First-principles data

SrBaCu2As2 in P-3m1, #164 by DFT-r2SCAN → unit-cell edge length a 4.290 Å, c lattice constant 8.910 Å, ρ_calc 5.869 g cm⁻³, mean nearest-neighbour distance 2.761 Å
K2Na2SeTe in P4mm, #99 by DFT-r2SCAN → unit-cell edge length a 4.890 Å, c lattice constant 8.004 Å, ρ_calc 2.870 g cm⁻³, mean nearest-neighbour distance 3.129 Å
Co2ZrGe2 in I4/mmm, #139 by DFT-r2SCAN → unit-cell edge length a 3.794 Å, c lattice constant 9.983 Å, ρ_calc 8.191 g cm⁻³, mean nearest-neighbour distance 2.418 Å, mean Zr–neighbor distance (16 nearest neighbors) 3.041 Å
MgCu2HfTe4 in I-42m, #121 by DFT-r2SCAN → unit-cell edge length a 6.231 Å, c lattice constant 12.31 Å, ρ_calc 5.837 g cm⁻³, mean nearest-neighbour distance 2.650 Å, min. Hf–1NN distance 2.743 Å, longest Hf–X distance (X = first-shell neighbor) 2.743 Å
Zn7Al in P-6m2, #187 by DFT-PBEsol → unit-cell edge length a 5.222 Å, c lattice constant 4.955 Å, ρ_calc 6.877 g cm⁻³, mean nearest-neighbour distance 2.610 Å
LaYInAl in Imm2, #44 by DFT-r2SCAN → unit-cell edge length a 5.349 Å, lattice parameter b 5.350 Å, c lattice constant 7.612 Å, ρ_calc 5.635 g cm⁻³, mean nearest-neighbour distance 3.281 Å, mean In–neighbor distance (8 nearest neighbors) 3.283 Å
BaAgO2 in P4/mmm, #123 by DFT-r2SCAN → unit-cell edge length a 4.273 Å, c lattice constant 3.666 Å, ρ_calc 6.878 g cm⁻³, mean nearest-neighbour distance 2.306 Å
disodium tin trioxide in C2/c, #15 by DFT-r2SCAN → unit-cell edge length a 10.03 Å, lattice parameter b 6.811 Å, c lattice constant 5.749 Å, ρ_calc 4.034 g cm⁻³, mean nearest-neighbour distance 2.079 Å, conventional unit cell angle β 117.0 deg
TlLaHgBr6 in P312, at 1 GPa by DFT-HSE06 → unit-cell edge length a 7.389 Å, c lattice constant 6.976 Å, ρ_calc 5.151 g cm⁻³, mean nearest-neighbour distance 2.881 Å, average distance from the Tl site to its 6 nearest neighbors 3.279 Å
Hf5Cd in P4/mmm, #123 by DFT-r2SCAN → unit-cell edge length a 3.160 Å, c lattice constant 13.22 Å, ρ_calc 12.63 g cm⁻³, mean nearest-neighbour distance 3.120 Å, min. Hf–1NN distance 3.110 Å, longest Hf–X distance (X = first-shell neighbor) 3.185 Å
In2PSb in R3m, #160, at 3 GPa by DFT-r2SCAN → unit-cell edge length a 4.326 Å, c lattice constant 21.34 Å, ρ_calc 5.508 g cm⁻³, mean nearest-neighbour distance 2.591 Å, min. Sb–1NN distance 2.724 Å, longest Sb–X distance (X = first-shell neighbor) 2.782 Å
TiTa2W3 in Cmm2, #35 by DFT-r2SCAN → unit-cell edge length a 3.192 Å, lattice parameter b 4.566 Å, c lattice constant 13.73 Å, ρ_calc 15.96 g cm⁻³, mean nearest-neighbour distance 2.741 Å